DFT results

rhombohedral Au1 Mg4 Zn3 (space group R3̄m), (101̄0) surface, 4.0 Å film / HSE03 (remark: doubtful: it includes the strain energy of another functional's geometry) / surface energy: 0.89 J/m²
monoclinic Hg1 Se3 Zn2 (space group Cc), (010) surface, 6.2 Å film / Stillinger-Weber (force field) / surface energy: 0.74 J/m²
orthorhombic Ag2 As1 S3 (space group Imm2), (010) surface, 5.7 Å film / HSE (remark: doubtful: it includes the strain energy of another functional's geometry) / surface energy: 0.18 J/m²
tetragonal Al1 Mg2 Rh2 (space group P4/mbm), (100) surface, 6.3 Å film / DFT-LDA (remark: doubtful: it includes the strain energy of another functional's geometry) / surface energy: 2.05 J/m²
tetragonal Ir4 Mo5 Ni1 (space group P4/mmm), (101) surface, 10.8 Å film / DFT-LDA (remark: doubtful: it includes the strain energy of another functional's geometry) / surface energy: 3.73 J/m²
L12 Pt₃In, (111) surface, 6.9 Å film / TM (remark: doubtful: it includes the strain energy of another functional's geometry) / surface energy: 1.80 J/m²
tetragonal In1 La1 Mg1 Zn2 (space group I4̄m2), (100) surface, 6.6 Å film / r2SCAN+D4+SOC / surface energy: 1.20 J/m²
monoclinic Au1 Ir1 Ti1 (space group C2/m), (100) surface, 17.4 Å film / PET-OMAD-S (machine-learned potential) / surface energy: 1.94 J/m²